Simulation summary

r²SCAN molecular dynamics gives the recoil ejection of Si(OH) from the surface of α-cristobalite SiO2(101) with 4.9 single silanols per nm² (kick along the outward normal to the group Si(OH) as a whole, which has 3 Si-O bonds to the surface and whose Si lies 1.59 Å below the highest atom, 1.63 nm² cell at 0 K) (remark: not checked against measurements; a weaker kick already tears the group apart; the threshold for a recoil of one of its atoms alone could be quite different) a threshold recoil energy Eth of 24.7 eV and a recoil-threshold to frozen-atom-removal energy ratio of 1.53.
DD-PBE0 gives low-density amorphous InGaZnO4 (5.24 g/cm³) with one O atom replaced by N (at an O position whose bonds measured 1.82 and 1.89 Å to Ga and 2.03 Å to Zn before the defect was introduced) (remark: a learned potential made the glass; not checked against measurements, and a related check on crystals missed; one site in one model) an O-vacancy filling reaction energy vs. ½N2 (q_empty = 0, q_filled = -1, EF at CBM, favorable below zero) of -0.89 eV and an O-vacancy filling reaction energy vs. ½N2 (q_empty = +2, q_filled = -1, EF at CBM, favorable below zero) of -1.32 eV.